Calculations on the recoil ejection of HfF4 from the surface of fluorinated monoclinic HfO2(001) (7.6 bridging F per nm²) after a further 0.9 replacements per nm² of O by 2 F (one trajectory at a recoil energy of 12.74 eV, collective outward-normal kick to HfF4 including bridging ligands, 3 Hf-O and 3 F-Hf surface bonds, Hf 1.70 Å below the highest atom, 1.06 nm² cell, 0 K) with r2SCAN molecular dynamics (remark: may be off, as the trajectory didn't conserve energy well) yield a rise in potential energy 193.33 fs into the simulation of 8.18 eV and a rise in potential energy 234.68 fs into the simulation of 8.75 eV.